## ZrMo$_3$S$_5$Te$_3$ (P3m1), phosphorus atom occupying a sulfur lattice site (site 4 of 5), 1 in 20
r2SCAN+D3(BJ) results
lattice constant a: 3.357 Å
lattice constant c: 26.11 Å
mean distance from the doped site to its 3 nearest neighbours: 2.481 Å
change in volume per atom: 0.298 %

## Cr$_3$Ni$_5$ (Cmmm), cobalt atom occupying a nickel lattice site (site 1 of 3), 1 in 20
PBEsol results
remark: doubtful
lattice constant a: 6.939 Å
lattice constant b: 7.212 Å
lattice constant c: 3.436 Å
mean distance from the doped site to its 12 nearest neighbours: 2.470 Å
change in volume per atom: -0.094 %

## Cu$_3$Al (I4/mmm)
r2SCAN results
lattice constant a: 3.604 Å
lattice constant c: 7.424 Å

## AgCu$_2$ (C2/m), platinum atom occupying a silver lattice site (13-fold site), 1 in 12
PBEsol results
lattice constant a: 3.925 Å
lattice constant b: 3.909 Å
lattice constant c: 15.46 Å
mean distance from the doped site to its 13 nearest neighbours: 2.798 Å
change in volume per atom: -0.418 %

## beta-TeO$_3$, manganese atom occupying a tellurium lattice site, 12.5% Mn
r2SCAN results
lattice constant a: 4.911 Å
lattice constant c: 13.03 Å
mean distance from the doped site to its 6 nearest neighbours: 1.864 Å
change in volume per atom: -1.744 %

## LaVOSe$_2$ (C2/m), tin atom occupying a vanadium lattice site (12-fold site), 1 in 6
r2SCAN results
lattice constant a: 11.97 Å
lattice constant b: 3.898 Å
lattice constant c: 8.456 Å
mean distance from the doped site to its 2 nearest neighbours: 2.143 Å
change in volume per atom: 1.707 %

## PdSe$_6$I$_2$, bismuth atom occupying a selenium lattice site (site 2 of 3) in a sheet, 1 in 24
r2SCAN+D3(BJ) results
lattice constant a: 4.438 Å
lattice constant b: 8.723 Å
height between the outermost atoms: 4.567 Å
mean distance from the doped site to its 2 nearest neighbours: 2.783 Å
change in area per atom: -0.118 %

## ZnPo (F-43m)
r2SCAN results
lattice constant a: 6.324 Å
expt.: a = 6.309 Å (sphalerite, 298 K)